Simulation summary

| crystal | space group | case | theory | remark | result |
|---|---|---|---|---|---|
| a-Ga-Zn-O (Ga:Zn = 2:1) containing an H_i defect | - | 168-atom supercell, sample 8, E_F at the CBM, referenced to ½H₂ | r2SCAN | a learned potential made the glass; not checked against measurements | formation energy at the most stable site (charge +1) -0.48 eV; formation energy at the most stable site (charge -1, counting only the hydride at -1) 0.14 eV |
| amorphous SiO₂ with 4.1×10¹⁴ OH/cm² | - | bis(ethylbenzene)molybdenum adsorbed on a full inhibitor layer of trimethoxy(propyl)silane (bound by Si(nPr)(OMe)3 + H* → SiC5H13O2* + CH4O; 2.8 per nm²), less one molecule per cell,, slab cell with a surface area of 1.45 nm² | rev-vdW-DF2//r2SCAN+rVV10 | not checked against measurements; one patch of a glass that a learned potential made; the slab has a lower form | molecular adsorption energy (negative if bound) -0.82 eV |
| interstitial Zn in amorphous WN | - | relaxed from the largest voids, site-averaged | RPBE on r2SCAN geometries | the same calculation in r2SCAN missed its lab check; a learned potential made the glass; the glass settled further at some sites; other atoms move most in some hops; some hops don't start from their lowest state; single hops understate the barrier to diffusion | barrier of the easiest single hop 1.16 eV; solution energy at the easiest hop's saddle (against bulk Zn) 2.42 eV |
| Al₅W | No. 182 | - | r2SCAN + Boltzmann transport | this method missed its lab check | phonon-limited resistivity at 373 K (along a) 12.8 μΩ cm; phonon-limited resistivity at 373 K (along c) 18.3 μΩ cm; phonon-limited resistivity at 373 K (averaged over directions) 14.2 μΩ cm |
| reaction Ru(C6H6)(chd)* → Ru(cyclo[CCHCHCHCHCH])(chd)* + H* on Ru(10-15) | - | chd: 1,3-cyclohexadiene | rev-vdW-DF2 | - | C-H distance in the transition state (breaking bond) 1.56 Å; magnitude of the transition state's imaginary frequency (rigid slab) 836 cm-1; net Bader charge on the adsorbate in the transition state -0.71 e; zero-point correction to the forward barrier -0.13 eV |
| F in place of one Al atom 5.4 Å below the Al-terminated Al3Ti(110) surface | - | F relaxes off the site | r2SCAN+rVV10 on rescaled rev-vdW-DF2 geometries | the same calculation in rev-vdW-DF2 missed its lab check on pure metals | substitution energy (F taken from gaseous HF minus ½ H2, Al returned to solid Al) 2.24 eV |
| an isolated pair of neutral Zn and Sr atoms | - | lowest electronic state found, spin-unrestricted | scalar-relativistic ωB97M-V | unlike r2SCAN's | net number of unpaired spins (0.25 Å apart) 0.00; net number of unpaired spins (2.4 Å apart) 0.00; net number of unpaired spins (2.6 Å apart) 0.00 |
| fluorite-type PtAl₂ | No. 225 | - | rev-vdW-DF2 | not checked against measurements | harmonic free energy of formation at 200 °C -0.880 eV/atom; harmonic free energy of formation at 300 °C -0.876 eV/atom; harmonic free energy of formation at 400 °C -0.872 eV/atom |
| free-standing (1̄01) slab of monoclinic (P21/c) ZrO₂ with 8 cation layers | - | F substituted for O at 2 F per O, 3 O replaced per 35 Å² on each face | r2SCAN+rVV10 | not checked against measurements | change from the bulk in the spacing between cation layers 1 and 2 (counted from the surface, mean of both faces) 9.7 %; change from the bulk in the spacing between cation layers 2 and 3 (counted from the surface, mean of both faces) 2.2 %; change from the bulk in the spacing between cation layers 3 and 4 (counted from the surface, mean of both faces) -0.9 %; change from the bulk in the spacing between cation layers 4 and 5 (counted from the surface, mean of both faces) -0.9 % |
| HfO₂ with the monoclinic P21/c structure, Al acceptors on 6.25% of the cation sublattice, O-site vacancies (1.56%) providing charge compensation | - | polar-phase (001) in-plane lattice, ε_∥ = +2%, this phase in its lowest-energy epitaxial orientation, single quasirandom Hf₃₀Al₂O₆₃ supercell | r2SCAN+rVV10 | - | effective coordination number of Al 5.1; mean bond length of Al 1.919 Å; effective coordination number of Hf 6.5; mean bond length of Hf 2.117 Å; effective coordination number of O 3.3; mean bond length of O 2.105 Å |
| fragmentation of an isolated SbH₂(NH₂) molecule into SbH₂⁻ and NH₂ upon electron attachment | - | - | PBE0-D3(BJ)//ωB97X-D3(BJ) | not checked against measurements | thermochemical threshold energy at 0 K 1.18 eV |
| CsRu₂As₂ | No. 139 | r2SCAN lattice parameters and atomic positions | HSE06 | - | mean Fermi velocity 4.74 ×10⁵ m/s |
| oxygen interstitial defect in amorphous In-Ga-Zn oxide of metal composition In:Ga:Zn = 1:2:1 | - | at a site where it rests at charge 0 as a peroxide ion, with O bonded to Zn at 2.04 Å, Zn at 2.04 Å, Zn at 2.05 Å, and O bonded to Ga at 2.01 Å, In at 2.20 Å | HISS | a learned potential made the glass; not checked against measurements, and a related check on crystals missed; a single hole may be bound too weakly; one site in one model | transition level below conduction band (0/-1) 1.20 eV; transition level above valence band (0/-1) 2.43 eV |
| (111) surface of silicon with one H atop every top-layer Si atom | - | etch step (*Si)3SiH + HCl(g) → (*Si)3SiCl + H2(g) (HCl replacing H), A = 1.15 nm² per surface cell | r2SCAN+rVV10 | not checked against measurements | adsorption energy before reaction (negative if bound) -0.12 eV; reaction energy (from the separated reactants to the separated products) -0.88 eV; reaction energy (from the separated reactants to the adsorbed products, before desorption) -0.90 eV; desorption energy of the gaseous product 0.02 eV |
| HfO₂/SiO₂ on (001) Si₀.₇₅Ge₀.₂₅ coherently strained to silicon | - | O atom (bonded to 1 Si at 1.59 Å and 1 Hf at 2.01 Å with an angle of 160°; 0.1 Å into the amorphous HfO2 from the SiO2/HfO2 interface nearest the channel's lower face) in a stack | HSE06 ΔSCF | atoms' shifts narrowly missed their lab check; one small model of the interface; the alloy is an ordered stand-in; includes this model's interface dipole | core-level O 1s binding-energy shift (relative to the mean line inside the amorphous SiO2 on the channel's upper face) -0.96 eV |
| body-centered cubic Mo | - | P_Mo | PBEsol | this method missed its lab check | change in formation energy at a hydrostatic volume change of -1.5% -122 meV; change in formation energy at a hydrostatic volume change of +1.5% 112 meV; change in formation energy at -2% biaxial strain in the (110) plane -221 meV; change in formation energy at +2% biaxial strain in the (110) plane 121 meV; change in formation energy at -1% strain under uniaxial stress along [100] -47 meV; change in formation energy at +1% strain under uniaxial stress along [100] 30 meV |